| crystal | case | method | remark | result |
|---|---|---|---|---|
| isolated slab with 8 metal-atom layers built from bulk ferroelectric Pca21 HfO2 in the (101) orientation | bulk P along [001], H2O surface density of 3 per 36 Å² on each of the two faces | r²SCAN+rVV10 | not checked against measurements; it may have no barrier to the lower form; only metastable | average Bader charge per cation in cation layer 1 from the P+ surface 2.64 e; average Bader charge per cation in cation layer 2 from the P+ surface 2.65 e; average Bader charge per cation in cation layer 3 from the P+ surface 2.66 e; average Bader charge per cation in cation layer 4 from the P+ surface 2.66 e; average Bader charge per cation in cation layer 5 from the P+ surface 2.67 e; average Bader charge per cation in cation layer 6 from the P+ surface 2.66 e |
| isolated slab with 5 metal-atom layers built from bulk ferroelectric Pca21 ZrO2 in the (111) orientation | bulk P along [001], HF surface density of 1 per 46 Å² on each of the two faces | r²SCAN+rVV10 | not checked against measurements; it may have no barrier to the lower form; only metastable | average Bader charge per cation in cation layer 1 from the P+ surface 2.67 e; average Bader charge per cation in cation layer 2 from the P+ surface 2.68 e; average Bader charge per cation in cation layer 3 from the P+ surface 2.68 e; average Bader charge per cation in cation layer 4 from the P+ surface 2.68 e; average Bader charge per cation in cation layer 5 from the P+ surface 2.68 e |
| isolated slab with 6 metal-atom layers built from bulk ferroelectric Pca21 Hf0.5Zr0.5O2 in the (001) orientation | slab with 2 O replaced per side in a 26 Å² cell (2 F per replaced atom), c as the polar axis, Hf planes alternating with Zr planes, positive/negative faces defined as cut | r²SCAN+rVV10 | not checked against measurements; the film left that phase as it relaxed, and what it became depends on the search | average Bader charge per cation in cation layer 1 from the P+ surface 2.77 e; average Bader charge per cation in cation layer 2 from the P+ surface 2.66 e; average Bader charge per cation in cation layer 3 from the P+ surface 2.66 e; average Bader charge per cation in cation layer 4 from the P+ surface 2.66 e; average Bader charge per cation in cation layer 5 from the P+ surface 2.66 e; average Bader charge per cation in cation layer 6 from the P+ surface 2.77 e |